Calculated properties

| Crystal | System | Theory | Remark | Thermodynamic threshold energy at 0 K [eV] |
|---|---|---|---|---|
| gas-phase ion-pair formation e⁻ + SiMe2(tBu) → SiMe2⁻ + tBu⁺ + e⁻ | - | PBE0-D3(BJ)//ωB97X-D3(BJ) | not checked against measurements | 8.52 |
| O atom elimination from WO₂Br upon gas-phase electron capture to leave the WOBr⁻ anion | - | r2SCAN-D4//ωB97X-D3(BJ) | not checked against measurements; a ground state's spin is unsure | 5.80 |
| gas-phase dissociative ionization e⁻ + CuCl(PMe3) → Cu(PMe3)⁺ + Cl + 2 e⁻ | - | B2GP-PLYP-D3(BJ)//ωB97X-D3(BJ) | not checked against measurements | 10.28 |
| gas-phase dissociative ionization e⁻ + AlMe(vinyl) → AlMe⁺ + C2H3 + 2 e⁻ | - | r2SCAN-D4//ωB97X-D3(BJ) | not checked against measurements | 9.90 |
| F atom elimination from MnF₂ upon gas-phase electron capture to leave the MnF⁻ anion | - | r2SCAN-D4//ωB97X-D3(BJ) | not checked against measurements | 4.60 |
| the gas-phase ion-pair formation e⁻ + Ta(NEt2)3 → Ta(NEt2)2⁺ (rearranged) + NEt2⁻ + e⁻ | - | r2SCAN-D4//ωB97X-D3(BJ) | not checked against measurements; a ground state's spin is unsure | 8.21 |
| H⁻ formation from gaseous RuH₂ by electron-induced ion-pair dissociation, leaving RuH⁺ | - | ωB97M-V//ωB97X-D3(BJ) | not checked against measurements; a ground state's spin is unsure | 10.09 |
| gas-phase reaction e + SnBr₃I → SnBr₃ + I⁺ + 2e | - | CCSD(T)//ωB97X-D3(BJ) | not checked against measurements | 12.61 |
| gas-phase ion-pair formation e⁻ + Se(NH2)(NEtMe) → Se(NH2)⁻ + NEtMe⁺ (rearranged) + e⁻ | - | ωB97M-V//ωB97X-D3(BJ) | not checked against measurements | 5.77 |
| gas-phase dissociative electron attachment e⁻ + Si(CH2SiMe3)Cl3 → Si(CH2SiMe3)Cl2⁻ + Cl | - | PBE0-D3(BJ)//ωB97X-D3(BJ) | not checked against measurements | 2.59 |
| gas-phase DEA pathway from SiCl₂(OH) to the fragment anion OH⁻ and its neutral counterpart SiCl₂ | - | ωB97M-V//ωB97X-D3(BJ) | not checked against measurements | 1.69 |
| gas-phase dissociative ionization e⁻ + GeH2MeCl → GeH2Cl + CH3⁺ + 2 e⁻ | - | B2GP-PLYP-D3(BJ)//ωB97X-D3(BJ) | not checked against measurements | 13.13 |
| CoI(CO)₂⁻ + CO⁺ ion-pair channel of gas-phase CoI(CO)₃ under electron impact | - | r2SCAN-D4//ωB97X-D3(BJ) | not checked against measurements; a ground state's spin is unsure | 12.83 |
| gas-phase dissociative ionization e⁻ + MoCp2Cl2 → MoCp2Cl⁺ + Cl + 2 e⁻ | - | PBE0-D3(BJ)//ωB97X-D3(BJ) | not checked against measurements; a ground state's spin is unsure | 9.12 |
| the gas-phase dissociative electron attachment e⁻ + RuCpEt(CO) → RuCp(CO) + C2H5⁻ | - | r2SCAN-D4//ωB97X-D3(BJ) | not checked against measurements | 3.29 |
| the gas-phase dissociative electron attachment e⁻ + GaMe2(NC4H8) → GaMe2⁻ + NC4H8 | ligand: pyrrolidino | PBE0-D3(BJ)//ωB97X-D3(BJ) | not checked against measurements | 2.32 |
| gas-phase DEA reaction Ni(O)H + e⁻ → NiH + O⁻ | - | ωB97M-V//ωB97X-D3(BJ) | not checked against measurements; a ground state's spin is unsure | 1.38 |
| gas-phase dissociative electron attachment e⁻ + Ga(allyl)Me → GaMe + allyl⁻ | - | PBE0-D3(BJ)//ωB97X-D3(BJ) | not checked against measurements | 0.42 |
| SnCl₄⁺ + H₂O + 2e⁻ channel in electron ionization of gas-phase SnCl₄(OH₂) | - | B2GP-PLYP-D3(BJ)//ωB97X-D3(BJ) | not checked against measurements | 11.49 |
| the gas-phase dissociative electron attachment e⁻ + Al(EtCp)Me → Al(EtCp) + CH3⁻ | - | ωB97M-V//ωB97X-D3(BJ) | not checked against measurements | 0.91 |
| gas-phase dissociative ionization e⁻ + SnF(dmamp) → SnF + dmamp⁺ (rearranged) + 2 e⁻ | dmamp: 1-dimethylamino-2-methyl-2-propoxo | PBE0-D3(BJ)//ωB97X-D3(BJ) | not checked against measurements | 8.94 |
| gas-phase dissociative electron attachment e⁻ + c-C3F6O → C3F5O (SMILES FC(F)(F)[C]1OC1(F)F) + F⁻ | parent molecule: hexafluoropropylene oxide | ωB97M-V//ωB97X-D3(BJ) | not checked against measurements | 1.75 |
| gas-phase DEA reaction TeOBr + e⁻ → TeBr + O⁻ | - | B2GP-PLYP-D3(BJ)//ωB97X-D3(BJ) | not checked against measurements | 2.09 |
| gas-phase DEA pathway from HfCl₃(OAc) to the fragment anion OAc⁻ and its neutral counterpart HfCl₃ | - | r2SCAN-D4//ωB97X-D3(BJ) | not checked against measurements | 2.48 |
| the gas-phase dissociative electron attachment e⁻ + SnMe3(NC4H8) → SnMe3⁻ + NC4H8 | ligand: pyrrolidino | PBE0-D3(BJ)//ωB97X-D3(BJ) | not checked against measurements | 1.06 |
| the gas-phase dissociative ionization e⁻ + ZnMe(NHMe) → ZnMe⁺ + NHMe + 2 e⁻ | - | B2GP-PLYP-D3(BJ)//ωB97X-D3(BJ) | not checked against measurements | 10.48 |
| gas-phase reaction e + C₂H₃Cl → C₂H₃ + Cl⁺ + 2e | parent molecule: chloroethylene | ωB97M-V//ωB97X-D3(BJ) | - | 17.06 |
| gas-phase electron-impact dissociative ionization RuI₂(CO)₂ + e⁻ → CO⁺ + RuI₂(CO) + 2e⁻ | - | r2SCAN-D4//ωB97X-D3(BJ) | not checked against measurements | 15.88 |
| F⁻ formation from gaseous CFBr by electron-induced ion-pair dissociation, leaving CBr⁺ | - | PBE0-D3(BJ)//ωB97X-D3(BJ) | not checked against measurements | 10.64 |
| the gas-phase dissociative electron attachment e⁻ + NiCl2 → NiCl⁻ + Cl | - | ωB97M-V//ωB97X-D3(BJ) | not checked against measurements; a ground state's spin is unsure | 2.40 |
| the gas-phase dissociative ionization e⁻ + GeF4(py) → GeF3(py) + F⁺ + 2 e⁻ | py: pyridine | PBE0-D3(BJ)//ωB97X-D3(BJ) | not checked against measurements | 22.62 |
| formation of the BCl₂⁺/NH₂⁻ ion pair in electron collisions with free BCl₂(NH₂) molecules | - | PBE0-D3(BJ)//ωB97X-D3(BJ) | not checked against measurements | 12.55 |